HSE predicts that C_Si + H near the 4H-SiC/SiO<sub>2</sub> interface (polar faces) (Si-face (0001) 4H-SiC under study at interface 1 with SiO<sub>2</sub>, defect depth 0.8 Å in the 4H-SiC) (remark: one site in one model; the passivant doesn't stay bonded at the defect; includes a wider rearrangement of the stack; its depth differs with its charge; this method missed its lab check) has an E(+3/+1) − E<sub>V</sub> in terms of the 4H-SiC valence band edge of 0.00 eV.